Crystal, Space group, System, Functional, Strain along the plane normal under 1.4% shear [%], Strain along the plane normal under 3.5% shear [%], Strain along the plane normal under 7% shear [%], Strain along the plane normal under 10.5% shear [%], Strain along the plane normal under 14% shear [%], Strain along the plane normal under 17.5% shear [%]
CrSi2, P6222, "C40 structure, (11-21)[1-100] shear, all other stress components relaxed", r²SCAN, 0.0, 0.1, 0.6, 1.3, 2.2, 3.4